DFT results

HSE06 gives a gold-for-gallium substitution (Au_Ga) in GaP (overall spin moment 3 μB when the defect charge is +1, 2 μB when it is 0) (remark: the spin is unsure; such barriers missed their lab check, and real ones can be far lower) a classical barrier for hole capture at charge state 0 (configuration-coordinate diagram) of 0.01 eV and a ΔEb for h⁺ capture (Marcus), initial charge state 0 of 0.01 eV.
r2SCAN gives a Ga atom (bonded to 6 O; 3.98 Å from the defect) at an O vacancy (charge +2; the missing O was bonded to 3 In and 1 Ga; nearest metals In at 2.1 Å, Ga at 2.3 Å, In at 2.5 Å, In at 3.0 Å and Ga at 3.3 Å) in glassy InGaZnO4 (remark: such values missed their lab check; a learned potential made the glass; includes a lasting rearrangement of the glass) a ⁷¹Ga QCC (C_Q) of 14.8 MHz and a ηQ of 0.35.
harmonic transition-state theory on RPBE//rev-vdW-DF2 predicts that Al(C2H5)3* + RhCl(CO)2* → Al(C2H5)3Cl* + Rh(CO)2* on RhAl(110) (Al/Rh termination) (remark: a lower path, on which other bonds change too, may exist) has a log10 of the forward reaction rate per site in s⁻¹ at unit coverages and 200 °C of 8.9, a log10 of the forward reaction rate per site in s⁻¹ at unit coverages and 300 °C of 9.6, a log10 of the forward reaction rate per site in s⁻¹ at unit coverages and 400 °C of 10.1 and a lg(k_rev/s⁻¹) at 300 °C, site-normalised, unit coverages of 4.3.
ωB97M-V//r²SCAN+rVV10 predicts that the reaction O-SiH(NMe2)2* + O → O-Si(NMe2)2* + OH (hydrogen abstraction by a radical; following O-H* + SiH(NMe2)3 → O-SiH(NMe2)2* + HNMe2; the grafted Si is bonded to one O of the surface) on α-cristobalite SiO2(101) terminated by 4.9 non-geminal single silanol groups per nm² (slab model with a 1.63 nm² lateral cell) (remark: not checked against measurements) has a reaction energy from separated reactants to separated products, best site found of -0.28 eV.
r²SCAN + transition-state theory predicts that interstitial hydrogen in amorphous indium gallium zinc oxide (In:Ga:Zn = 1:4:1) (realization no. 5 of the 174-atom cell) (remark: a learned potential made the glass; the activation energy is too high, to judge by measurements) has a log₁₀ D_eff (cm² s⁻¹) at 300 °C, accounting for trapping in charge state -1, with the Fermi level at the conduction-band minimum of -14.0.
B2GP-PLYP-D3(BJ)//ωB97X-D3(BJ) predicts that the gas-phase ion-pair formation e⁻ + Hthd → (CH3)3CC(OH)CHCO⁻ (rearranged) + tBu⁺ + e⁻ (parent molecule: 2,2,6,6-tetramethyl-3,5-heptanedione (enol)) (remark: not checked against measurements) has a 0 K thermochemical limit for the reaction of 7.39 eV.
PBE0-D3(BJ)/SMD//B3LYP-D4 with no outer waters and a literature proton hydration energy predicts that H⁺ dissociation from aqueous [VO(O2)2(H2O)]⁻ to form [VO(O2)2(OH)]²⁻ (ligand, in any protonation state: peroxide) (remark: the same calculation in ωB97M-V/SMD missed its lab check; the method's mean absolute error on like measurements is 4.1 log units) has a pKa (25 °C) of 10.2.
r²SCAN on r²SCAN+rVV10 geometries predicts that an F atom (in F3S; bonded to S; one of 3 alike) of reacted SF4 (split into F3S (on Ir) and F (on Ir)) on bare Ir(111) (coverage 0.98 per nm²) (remark: other products may be lower) has a Bader effective charge of fluorine in the ground state of -0.65 e, a Q_Bader of F (final state, incl. core-hole charge) of 0.01 e and an adsorbate Bader electron gain in the core-hole state (overstates charge transfer) of 0.72.
transition-state theory on r²SCAN+rVV10 predicts that the reaction [C4H9O3P]H* + HfCl4 → [C4H9O3P]HfCl3* + HCl at a full inhibitor layer of butylphosphonic acid (bound by BuPO3H2 + OH* → PC4H10O3* + H2O; 5.4 per nm²) on amorphous Al2O3 with 7.2 OH/nm² (1.11 nm² periodic slab, gas held at 10 Pa) (remark: not checked against measurements; from a constrained structure, not a true saddle; one patch of a glass that a learned potential made; the reference layer relaxed to a lower form; the slab has a lower form; the top may be a constrained point on the way into the layer; with estimated vibrations) has an Arrhenius parameter Ea for the rate constant from the adsorbed state at 250 °C of 0.81 eV, a log10(A / s⁻¹) for the reaction from the adsorbed state at 250 °C of 12.5, a log10[k(250 °C)/s⁻¹] for the adsorbed precursor state reacting of 4.7 and a log10 of the probability of reaction per gas-surface collision at 250 °C of -8.9.
r²SCAN+rVV10 gives a Pca2_1 HfO2 (101) slab in vacuum (8 cation layers) (polar along c, 1 O removed from each face per 36 Å² cell and 2 Cl added per O removed, polarity labels refer to the as-cut slab) (remark: not checked against measurements; the film left that phase as it relaxed, and what it became depends on the search) a mean bond length of Cl bound to 1 cation (at the polarization's negative face) of 2.36 Å, a mean Bader charge of Cl bound to 1 cation (at the polarization's negative face) of -0.64 e, an average bond length of 2-fold coordinated Cl at the negative polar surface of 2.68 Å, an average partial charge (Bader) of Cl with cation coordination number 2 at the negative polar surface of -0.69 e, an average bond length of 3-fold coordinated O at the negative polar surface of 2.08 Å and an average partial charge (Bader) of O with cation coordination number 3 at the negative polar surface of -1.29 e.
DLPNO-CCSD(T)/CBS//B3LYP-D4 plus ωB97M-V/SMD solvation predicts that the aqueous cleavage of the Si-Si bond of Si(OH)3-SiH3 (a cluster model of silicon) by F⁻ (1 further explicit water, etchant at 1 mol/L, associative path) (remark: this method missed its lab check; with so few waters the separated reactants lie too high, so the etchant seems too reactive) has a complexation free energy at 25 °C (reactant complex minus separated reactants) of -14.4 kJ mol⁻¹, a ΔG of TS1 for Si-F bond formation at 25 °C with respect to the separate reactants of 5.3 kJ mol⁻¹, a relative Gibbs energy of the intermediate adduct (25 °C, separated reactants taken as zero) of -14.3 kJ mol⁻¹, a Gibbs free energy of TS2 (Si–Si cleavage and H transfer) relative to the separated reactants at 25 °C of -4.1 kJ mol⁻¹ and a Gibbs free energy of the product complex relative to the separated reactants at 25 °C of -118.8 kJ mol⁻¹.
RPBE predicts that a Ge dangling bond (backed by three Ge) near the interface of GeO2 on Ge(001) (model 2) (2.3 Å into the Ge from interface 1, total charge 0, reaction: Ge• + H2 → Ge-H + H) (remark: one path at one site in one model; the released atom ends up bonded, not free; not checked against measurements) has an Ea (forward) of 1.04 eV.